First-principles data

compound  system  theory  Wiberg bond order between the central Zr and the leaving O  IAO net charge q(Zr) of the central atom [e]  IAO partial charge of the leaving oxygen atom [e]
third intermediate in the aqueous cleavage of the Zr-O bond of Zr(OH)3-OZr(OH)3 (a cluster model of ZrO2) by HF2⁻  3 further explicit waters, etchant at 1 mol/L, a path on which the metal first binds the new group; at this point: with the bond whole and a new group other than water on the metal  ωB97M-V/SMD//B3LYP-D4  0.49  1.79  -0.83
fourth transition state in the aqueous cleavage of the Zr-O bond of Zr(OH)3-OZr(OH)3 (a cluster model of ZrO2) by HF2⁻  3 further explicit waters, etchant at 1 mol/L, a path on which the metal first binds the new group; at this point: 2 H transfers  ωB97M-V/SMD//B3LYP-D4  0.27  1.78  -0.77